Within G0W0@ωB97X-D3(BJ)//ωB97X-D3(BJ), gaseous Ga(acac)3 (name: tris(acetylacetonato)gallium) (remark: not checked against measurements) is found to have an ionization energy of occupied level 8, counted from the highest, degenerate levels grouped of 12.5 eV, an ionization energy of occupied level 9, counted from the highest, degenerate levels grouped of 12.8 eV, an ionization energy of occupied level 10, counted from the highest, degenerate levels grouped of 13.4 eV, an ionization energy of occupied level 11, counted from the highest, degenerate levels grouped of 13.6 eV, an ionization energy of occupied level 12, counted from the highest, degenerate levels grouped of 14.2 eV and an ionization energy of occupied level 13, counted from the highest, degenerate levels grouped of 14.3 eV.